Computed values

crystal	system	functional	remark	Hf 4f7/2 core-electron binding energy (CEBE) from the adsorbate-free substrate's vacuum level on a scale anchored to one measured line [eV]
surface-hydroxylated m-HfO₂(1̄11) (2.3 OH_t and 2.3 OH_br per nm²)	surface Hf atom (bonded to 6 O, and to O of the adsorbate; 1.6 Å below the adsorbate-free surface's top heavy atom; one of 2 alike) beside intact adsorbed SiPh(OMe)3, 0.76 nm⁻² coverage	PBEsol ΔSCF on r2SCAN+rVV10 geometries	its lab check passed, but had no case like this; its calibration, in a metal, may not carry over; less sure for a transition metal in a compound	21.08